Calculated properties

Formula & Symmetry & Case & Functional & Mean outward relaxation of the nearest neighbours around the defect [Å] & Maximum host-atom displacement [Å] \\
\hline
hexagonal Ti3Co2Al3 & #189 & Ti_Al^{×} center, 24-atom simulation cell & r2SCAN & 0.006 & 0.046 \\